Computed values

crystal	symmetry	case	theory	remark	result
GdMgAg2	Fm-3m	-	r²SCAN	-	mean Gd Bader volume 18.4 Å³; mean Mg Bader volume 7.7 Å³; mean Ag Bader volume 30.0 Å³
Li4Br3F	Pmn2_1, No. 31	-	r²SCAN	-	ΔH_f -2.1 eV/atom
TaMnRuPt	Pmmm, No. 47	99Ru Mössbauer parameters	r²SCAN	-	Ru isomer shift relative to Ru metal -0.16 mm/s
LiMnTiO4	C2/c, No. 15	-	r2SCAN + SOC	-	MCA constant 1.18 MJ/m³; magnetocrystalline anisotropy energy 0.55 meV per magnetic atom
Y8SnBi3Te4	R-3m	-	r2SCAN+rVV10	-	ΔH_f -1.4 eV/atom
BaPd2BiSb	P2_1/m, No. 11	-	r2SCAN+rVV10	-	calculated density 9.04 g/cm^3
Cs(BF4)2	C2/m, No. 12	-	r²SCAN	-	hull distance 38 meV per atom; cohesive energy 4.66 eV/atom; calculated density 2.81 g/cm^3
BaTi3Nb4O17	Cmcm, No. 63	-	r2SCAN shifted to the HSE06 gap	-	refractive index n (λ → ∞) 2.24; optical permittivity ε_opt 5.03; n(589 nm) 2.33; double refraction at long wavelengths 0.051; double refraction for 589 nm light 0.049; Abbe value 20
CaCrF4	I4/mcm	-	r2SCAN+U	-	electron effective mass 4.40 mₑ
YZrZn4	Pmmm	-	r²SCAN	-	lightness in the CIE L*a*b* color space 74; CIELAB a* 6; CIE 1976 b* coordinate 10; C* 11
CsGdP4O12	P2_1/c, No. 14	-	r²SCAN	-	m_h* (∥ a) 12 mₑ
PmCrWO6	P-31c, No. 163	-	r2SCAN+U	4f levels left out	calculated minimum vertical gap between the valence and conduction bands 2.62 eV; calculated energy gap including spin-orbit interaction 2.44 eV